DFT results

## KCePuS4 (Imma)
r²SCAN+rVV10 results
⟨q_Bader⟩(K): 0.83 e
⟨q_Bader⟩(Ce): 1.96 e
⟨q_Bader⟩(Pu): 1.95 e
⟨q_Bader⟩(S): -1.19 e

## stannite Cu2MnSnS4 (I-42m), Mn 2p core level, reference: ferromagnetic MnP, in space group 62
r2SCAN results
binding energy with respect to the top of the valence band: 639.16 eV
core-electron binding energy shift (ΔCEBE): 0.46 eV
screening contribution to the core-level shift: 1.12 eV

## TlDyS2 (R-3m), electron transport
HSE06 results
thermoelectric power at 900 K and a carrier density of 1e+18 cm⁻³: -737 uV/K
thermoelectric power at 900 K and a carrier density of 1e+19 cm⁻³: -539 uV/K
thermoelectric power at 900 K and a carrier density of 1e+20 cm⁻³: -342 uV/K
thermoelectric power at 900 K and a carrier density of 1e+21 cm⁻³: -165 uV/K

## lithium hexafluorostannate (P4_2/mnm), electron transport
r²SCAN+SOC results
thermoelectric power at 300 K and a carrier density of 1e+21 cm⁻³: -26 uV/K

## rhombohedral Ba2BiSbO6, substitutional Pb impurity at the Bi site (Pb_{Bi}), optimal growth conditions for forming the defect
r²SCAN with HSE06 band edges results
defect formation energy of the +1 charge state for EF at the valence band edge: -0.96 eV
defect formation energy of the 0 charge state for EF at the valence band edge: 0.13 eV
defect formation energy of the -1 charge state for EF at the valence band edge: 1.00 eV

## CoRuP (Pnma)
r²SCAN+SOC results
orbital magnetic moment of cobalt with spins along c: 0.024 μB
orbital magnetic moment of ruthenium with spins along c: 0.033 μB
mL(Co) with spins along the a direction: 0.024 μB
mL(Ru) with spins along the a direction: 0.029 μB

## CaBi2O6 (P4_2/mnm), valence-band holes
r²SCAN+SOC results
remark: The undoped crystal's own electrons and holes change the coefficient by 10 μV/K or more up to 10¹⁹ per cm³ at 300 K, up to 10²⁰ at 600 K and up to 10²¹ at 900 K, and the second set's often at heavier doping and lower temperature too. Those values, of which some even have their sign reversed, hang on the gap, and on giving electrons and holes the same relaxation time. r2SCAN usually makes a gap too narrow. HSE06 gives these bands a gap of 0.99 eV
thermoelectric power at 900 K and a carrier density of 1e+20 cm⁻³: 1 uV/K

## L10 CoPt (P4/mmm), neutral vacancy on the Pt sublattice (V_{Pt}), Pt-rich limit
r2SCAN results
remark: ends as Co on Pt's site, 4.6 Å from a vacancy of Co
defect formation energy: 1.78 eV

## Lu6Ge4O17 (P2/c), substitutional Cl impurity at the O site (Cl_{O}), Wyckoff position 4g (0.49, 0.42, 0.61), chemical potential limit giving the lowest defect formation energy
r²SCAN with HSE06 band edges results
defect formation energy of the +1 charge state for EF at the valence band edge: -1.94 eV

## YIrAl4 (Pmma), 193Ir Mössbauer spectrum
r2SCAN results
quadrupole splitting ΔEQ of Ir: -2.03 mm/s
EFG tensor eigenvalue Vzz for Ir: -13.2 ×10²¹ V/m²
η of the EFG at Ir: 0.13

## LHO pyrochlore, Hf-on-La antisite defect (Hf_{La})
r²SCAN with HSE06 band edges results
ZPL position for hole capture by a center of charge -2: 4.70 eV
Franck–Condon relaxation energy on hole trapping by the -2 charge state: 1.23 eV
average vibrational quantum for hole capture by a center of charge -2: 45 meV
classical activation barrier to radiationless hole capture at a centre of charge -2: 2.45 eV
free-to-bound emission peak (radiative hole capture, initial q = -2): 3.47 eV
full width at half maximum of the emission band at 300 K for hole capture at charge -2: 0.66 eV

## BaRu(BO3)2 (R-3)
r²SCAN shifted to the HSE06 gap results
coefficient of direct absorption for 589 nm light: 25 per μm

## K2CuZnF6 (P4/mbm)
r²SCAN+U results
net spin moment: 0.10 μB/atom

## NaCl-type yttrium monoantimonide
optB86b-vdW results
isotropic Poisson ratio ν: 0.251
stiffness matrix element C12: 16.1 GPa
stiffness matrix element C13: 16.1 GPa

## Ba5Nb2O9(O2) (C2/c), valence-band holes
r²SCAN+SOC results
peak thermoelectric power factor per relaxation time at 300 K: 5.3 ×10¹⁰ W/(m K² s)
peak thermoelectric power factor per relaxation time at 600 K: 6.7 ×10¹⁰ W/(m K² s)
peak thermoelectric power factor per relaxation time at 900 K: 5.9 ×10¹⁰ W/(m K² s)

## CH3CsN2O (P2_12_12_1), electron transport
HSE06+SOC results
thermoelectric power at 300 K and a carrier density of 1e+21 cm⁻³: -30 uV/K